{"formula": "Gd2BeO4", "sg": "Pnma", "xc": "HSE06 hybrid DFT", "calculated energy band gap [eV]": 5.35}
{"formula": "CsZnScS3", "sg": "Cmcm, #63", "xc": "HSE06 hybrid DFT", "calculated Eg (direct) [eV]": 3.24}
{"formula": "Ti7MoN8", "sg": "P-43m, #215", "xc": "r2SCAN meta-GGA", "net magnetic moment μ [μB per atom]": 0.00}
{"formula": "BaAu2O2", "sg": "I41/amd", "xc": "HSE06 hybrid DFT", "calculated Eg (direct) [eV]": 2.63, "calculated band gap including spin-orbit coupling [eV]": 2.08}
{"formula": "PbMg8Cd15Zn8O32", "sg": "C2/m, #12", "xc": "r2SCANh", "heat of formation [eV/atom]": -1.69}
{"formula": "Cu2AlSi4O11(OH)", "sg": "P1, #1", "xc": "r2SCAN+U+rVV10", "exfoliation energy [meV Å⁻²]": 17.7, "non-dispersion part of the exfoliation energy [meV Å⁻²]": 4.4}
{"formula": "La2Bi4O8Te", "sg": "P4/mmm, #123", "xc": "r2SCAN+rVV10", "D_calc [g/cm³]": 7.46, "energy relative to competing phases [meV/atom]": 24, "E_coh [eV/atom]": 4.98}
{"formula": "B20 NiSi", "sg": "P213, #198", "xc": "r2SCAN meta-GGA", "heat of formation [eV/atom]": -0.37, "experiment": "NiSi (Pnma): formation enthalpy -20.5 kcal/mol (298 K, listed as formation energy)"}